{"formula": "Fe3Co3Ga2", "sg": "Pmmm", "xc": "r2SCAN", "largest atom-resolved magnetic moment [Bohr magnetons]": 2.95, "magnetization [T]": 1.50, "modulus of the electron spin polarization P(EF) [%]": 12, "energy by which FM order is favored over the best competing order [meV per magnetic atom]": 97}
{"formula": "Mg2Te3Zn", "sg": "Cmc21, no. 36", "xc": "r2SCAN", "V/N [Å³ per atom]": 32}